compound, symmetry, system, functional, V/N [Å³ per atom]
Zn5S3Te2, C2, -, DFT-PBEsol, 22.3
BeSeTeZn, #160, +1.5% uniaxial strain along [1-100], MACE-MPA-0 (machine-learned potential), 23.4